First-principles data

| compound | case | functional | remark | energy of substitution [eV] |
|---|---|---|---|---|
| cubic lanthana | Pb replacing La (site 1 of 2), 1 out of 16 | r²SCAN | doubtful: it includes the strain energy of another functional's geometry | 7.29 |